cubic ZrSiO<sub>4</sub> (F-43m, no. 216), biaxial ε<sub>∥</sub> = -1.5%, (110) plane by AM05 -> lowest optical phonon at the zone centre (negative if imaginary) -45.56 cm⁻¹